We ran r2SCAN+rVV10 on an antiparallel bilayer of Bi2Se3 on InSe in AbbA AcBaC stacking (sites lettered from the bottom, anions in capitals, strained to a common lattice) (remark: not checked against measurements) and found that its energy relative to AbbA BaCbA stacking is 89.42 meV per unit cell, its interlayer gap Δz between the interfacial atomic planes is 3.777 Å and its electrostatic potential step Δφ across the slab (vacuum above minus below) is -35.1 mV.